First-principles data

PET-MAD, in a cluster expansion on structures that the potential relaxed and DFT didn't run on Ag3Hg2In3Te8 (space group P-4), pair: Ag Hg (remark: or higher) finished: temperature of full disorder by a learned potential's cluster expansion = 4000 K
PET-MAD, in a cluster expansion on structures that the potential relaxed and DFT didn't run on Sr₄GaSb (space group #62), pair: Ga Sb (remark: or higher) finished: temperature of full disorder by a learned potential's cluster expansion = 4000 K